DFT results

r²SCAN run on InS (Pnnm) finished: formation energy from the elements = -0.70 eV/atom [experiment: formation enthalpy -138.1 kJ/mol (298.15 K)]
the RPA on the bulk modulus (on r2SCAN's orbitals) run on As4SiSnZn2 (I-4) finished: random phase approximation (RPA) bulk modulus B = 73.1 GPa
r²SCAN run on Fe5Ni4 (I4/mmm) finished: formation energy from the elements = -0.09 eV/atom
the RPA on formation and cohesion (on r2SCAN's orbitals) run on F6SiSr (R-3m) finished: E_coh (RPA) = 5.04 eV/atom, RPA-calculated E_form = -3.75 eV/atom
r2SCAN+U+rVV10 run on Cu2O5Sr2(110) (Pna21) finished: surface formation energy = 0.89 J m⁻²
r²SCAN run on tulameenite (CuFePt2) finished: net magnetic moment μ = 0.00 μB/atom
r²SCAN run on BaInO6SbSr (F-43m) finished: G-modulus = 88 GPa, modulus of elasticity = 221 GPa
r²SCAN run on La2AgAuCd (Cmmm), (120) surface finished: workfunction = 3.38 eV